Computed values

Task: estimate the r2SCAN result for SrPt4Ga2 (P4_2/mnm).
Answer: Pt 5d electron count per atom (filled states) 9.0, occupied Pt 5d band center relative to the Fermi level -3.28 eV, Ga 4s electron count per atom (filled states) 1.3, occupied Ga 4s band center relative to the Fermi level -7.15 eV, Ga 4p electron count per atom (filled states) 2.3 and occupied Ga 4p band center relative to the Fermi level -3.77 eV

Task: estimate the r2SCAN result for TiVW (P-1).
Answer: principal EFG component Vzz at the Ti site 2.35 ×10²¹ V/m², EFG asymmetry parameter η at the Ti site 0.98, absolute value of the nuclear quadrupole coupling constant of titanium 14.0 MHz, Ti NQR frequency ν_NQR (highest line) 2.70 MHz, principal EFG component Vzz at the V site -0.30 ×10²¹ V/m² and EFG asymmetry parameter η at the V site 0.57